compound; symmetry; functional; result
NaRhH3; Pm-3m; DFT (r2SCAN); intrinsic resistivity at 300 K 1.2 μΩ-cm
Na24BeTe7F12; P-43m; r2SCAN, Reuss's bound at 300 K; BR (300 K, r2SCAN) 30.5 GPa
Zr4P3Te2; R-3m; r2SCAN+rVV10; formation enthalpy -1.39 eV atom⁻¹
NaZn2ScS4; P-3m1; hybrid DFT (HSE06); calculated band gap 2.71 eV
BiBr3; R-3; r2SCAN, of the electrons alone, at long wavelengths; "Δn 0.244; optical refractive index 2.145"
DyOBr; P4/nmm; r2SCAN+D4; "ρ 7.05 g cm⁻³; energy relative to the most stable decomposition products -109 meV/atom"
PtBeGe; F-43m; DFT (PBE); "ρ 9.78 g cm⁻³; energy relative to the most stable decomposition products 173 meV/atom; cohesive energy 4.65 eV atom⁻¹; total density of states (TDOS) at EF 0.40 per eV per atom"
Tl3In2F7; P312; optB86b-vdW; "ρ 6.39 g cm⁻³; energy relative to the most stable decomposition products 96 meV/atom"